Computed values

compound & symmetry & system & functional & remark & result \\
\hline
tungsten tetrabromide oxide (WOBr4) & I4 & bromine-site selenium, chemical potential limit: equilibrium with host decomposition phases & r²SCAN+rVV10 with HSE06 band edges & - & formation energy with Fermi level at valence band top (charge +2) -0.15 eV \\
lead zirconium titanium oxide (Pb3ZrTi2O9) & Cm & titanium-site niobium, lattice site 2a (0.31 0 0.82), growth environment most favourable for its incorporation & r²SCAN with HSE06 band edges & further charges may be stable & formation energy with Fermi level at valence band top (charge +1) -2.03 eV \\
orthorhombic CaGe2O5 & - & germanium self-interstitial, at the defect's most favorable μ limit & r²SCAN with HSE06 band edges & further charges may be stable & formation energy with Fermi level at valence band top (charge +2) -1.61 eV \\
HfZr3O8 & P1 & N on O's site, site 1a at 0.34 0.36 0.4, in the growth that favours it most & r²SCAN with HSE06 band edges & further charges may be stable & formation energy with Fermi level at valence band top (charge +1) 0.50 eV \\
barium trimolybdate (BaMo3O10) & P21/c & molybdenum-site tantalum, Wyckoff position 4e (0.33, 0.65, 0.63), at the chemical potential limit most favorable to the defect & r²SCAN with HSE06 band edges & further charges may be stable & formation energy with Fermi level at valence band top (charge +2) -0.63 eV; formation energy with Fermi level at valence band top (charge +1) 0.59 eV \\
Zn3Se2S & Cc & Gd on Zn's site, site 4a at 0 0.08 0, in the growth that favours it most & r²SCAN with HSE06 band edges & - & formation energy with Fermi level at valence band top (charge +1) -0.06 eV; formation energy with Fermi level at valence band top (charge 0) 2.59 eV \\
Be2SeS & I-42d & interstitial Se, in the growth that favours it most & r²SCAN with HSE06 band edges & - & formation energy with Fermi level at valence band top (charge 0) 4.01 eV; formation energy with Fermi level at valence band top (charge -2) 10.96 eV \\
Ba2TiO4 & P21/c & La on Ba's site, site 4e at 0.03 -0.0 0.3, in the growth that favours it most & r²SCAN with HSE06 band edges & - & formation energy with Fermi level at valence band top (charge +1) -3.95 eV; formation energy with Fermi level at valence band top (charge 0) 0.62 eV \\
Nb2P4O15 & P21 & niobium-site molybdenum, lattice site 2a (0.22 0.98 0.9), growth environment most favourable for its incorporation & r²SCAN with HSE06 band edges & Its formation energy is below zero at every Fermi level, so either the crystal takes up this defect in bulk, or a competing phase that would limit it isn't listed & formation energy with Fermi level at valence band top (charge +1) -2.93 eV; formation energy with Fermi level at valence band top (charge 0) -0.16 eV; formation energy with Fermi level at valence band top (charge -1) 5.07 eV \\
yttrium molybdenum oxide (Y6MoO12) & R-3 & molybdenum-site manganese, at the defect's most favorable μ limit & r²SCAN with HSE06 band edges & - & formation energy with Fermi level at valence band top (charge -2) 5.31 eV \\
Ag2MgGeO4 & I-4 & germanium-site aluminum, chemical potential limit: equilibrium with host decomposition phases & r²SCAN with HSE06 band edges & - & formation energy with Fermi level at valence band top (charge 0) 1.48 eV; formation energy with Fermi level at valence band top (charge -1) 2.67 eV \\
bismuth aluminum oxide (Bi3Al5O12) & Ia-3d & bismuth on the aluminum site, lattice site 16a (0 0 0), growth environment most favourable for its incorporation & r²SCAN with HSE06 band edges & further charges may be stable & formation energy with Fermi level at valence band top (charge +2) -1.10 eV; formation energy with Fermi level at valence band top (charge +1) 0.50 eV \\